Calculated properties

When C24H28O11S2 (C2) is calculated with r2SCAN+rVV10 shifted to the HSE06 gap, the 589 nm refractive index for polarization 24° off the c-axis is 1.59, the refractive index along the b axis at 589 nm is 1.67 and the refractive index n at 26° from [100] (λ = 589 nm) is 1.76. When BaCd(SeO<sub>3</sub>)<sub>2</sub> (Pnma) is calculated with r2SCAN shifted to the HSE06 gap, the a-axis refractive index at 589 nm is 1.89, the refractive index along the b axis at 589 nm is 1.92 and the n<sub>c</sub>(589 nm) is 1.87.